DFT results

[HSE06 on r2SCAN geometries] underdense amorphous InGaZnO4 of density 5.53 g/cm³, O atom (bonded to 1 Ga and 2 Zn; 2.78 Å from the defect) at an O vacancy holding two H (charge +2; as one H on metal and a hydroxyl; the missing O was bonded to 2 In, 1 Ga and 1 Zn; nearest metals Ga at 1.7 Å, Zn at 2.0 Å, In at 2.6 Å, In at 2.9 Å and Ga at 3.1 Å) (remark: such values missed their lab check; a learned potential made the glass; the sign means little, as η is near 1): quadrupole coupling C_Q of ¹⁷O = -5.46 MHz